Simulation summary

Formula & System & Method & Remark & Result \\
\hline
amorphous form of InGaZnO$_{4}$ & O atom (bonded to 1 In and 2 Ga; 2.67 Å from the defect) at an O vacancy holding one H (charge +1; as H on metal; the missing O was bonded to 1 In, 1 Ga and 1 Zn; nearest metals Zn at 2.0 Å, Ga at 2.0 Å, In at 2.5 Å, Ga at 2.7 Å and Ga at 3.1 Å) & LAK on r2SCAN geometries & such values missed their lab check; a learned potential made the glass & ¹⁷O NMR quadrupolar coupling parameter C_Q 5.04 MHz \\
NH$_{2}$-covered SiO$_{2}$(101) in the α-cristobalite phase with an areal density of 4.9 NH$_{2}$/nm² & MoCl5 adsorbed, 1.63 nm² cell & transition-state theory on HSE06-D3(BJ)//r2SCAN+rVV10 & not checked against measurements; the slab has a lower form; the surface is metastable, as it has a lower form & Arrhenius activation energy of molecular desorption at 250 °C 1.58 eV; log10 of the rate coefficient for molecular desorption in s⁻¹ at 150 °C -0.7; log10 of the rate coefficient for molecular desorption in s⁻¹ at 250 °C 2.9; log10 of the rate coefficient for molecular desorption in s⁻¹ at 350 °C 5.4; log10 of the rate coefficient for molecular desorption in s⁻¹ at 450 °C 7.1 \\
CH2C(O)CHC(CH)O adsorbed on Ru(0001) & - & rev-vdW-DF2 & this method missed its lab check & formation energy referenced to gas-phase CH$_{4}$, H$_{2}$O and H$_{2}$ 4.69 eV \\